Calculated properties

According to PBEsol, the (100) surface of LaIrSn3 [I4mm] (7.1 Å film) has a N(E) within ~0.2 eV of EF of 0.490 states/eV per atom.
According to PBEsol, a (110)-oriented surface of CuFeHf2 [P4/mmm] (6.6 Å thick film) (remark: doubtful) has a N(E) within ~0.2 eV of EF of 0.828 states/eV per atom.